Calculations on CaZn3Au4 [P4/mmm] with DFT-r2SCAN yield a density of 12.12 g/cm³, a mean distance to the nearest neighbour of 2.781 Å, a lattice constant a of 4.524 Å, a lattice constant c of 6.856 Å and a mean distance from the Zn site to its first shell of neighbours of 2.897 Å. With WC, we obtain for tetragonal SrWO4 a calculated band gap of 4.30 eV. Calculations on beta-SrAl2O4 [No. 182] with MS2 (remark: doubtful) yield a hole mass (harmonic mean over directions) of 2.058 m_e. With DFT-r2SCAN, we obtain for CuAl3As2Se2 [No. 115] a hole mass (harmonic mean over directions) of 0.499 m_e. With rVV10, we obtain for GaSiTe3 [No. 12] an energy of formation of -0.10 eV per atom. Calculations on GeP2 [Pa-3] with DFT (LDA) yield an energy of formation of 0.02 eV per atom. With PET-MAD-S 1.6 (machine-learned potential), we obtain for LiCaZrAu [No. 216] a lowest optical phonon at the zone centre (negative if imaginary) of 86.67 cm⁻¹. Calculations on C54 TiGe2 [No. 70] with DFT-PBEsol (remark: without LO-TO splitting) yield a top optical phonon of 317 cm⁻¹. Calculations on TiVMoCo [Imm2] with HSEsol yield a calculated band gap of 0.00 eV. Calculations on NaKInGaF6 [No. 216] (sheared by +3% between the [001] and [110] axes) with DFT-PBEsol (remark: without LO-TO splitting) yield a top optical phonon of 523 cm⁻¹. With r2SCAN-L, we obtain for Cr3Si-type Nb3Rh (-0.75% biaxial strain parallel to (001)) a density of states within about 0.2 eV of the Fermi level of 0.745 states/eV per atom, an energy relative to the unstrained cell of 2.851 meV/atom and a mean in-plane stress, positive in tension of -3.317 GPa. Calculations on double perovskite MgLa2GeO6 (under uniaxial strain of +1% in the [11-20] direction) with DFT-r2SCAN yield a uniaxial stress, positive in tension of 2.336 GPa. With WC, we obtain for IrCu2Al3 [Cmmm] a density of states within about 0.2 eV of the Fermi level of 0.243 states/eV per atom. Calculations on CsAu2RhCl6 [R-3] with DFT-HSE06 yield a calculated smallest direct gap of 2.748 eV. With rVV10, we obtain for Hf3STe2Se3 [No. 1] a calculated band gap of 0.19 eV. With PET-OMAD-S (machine-learned potential), we obtain for CsNa2As [No. 225] a bulk modulus of 20 GPa.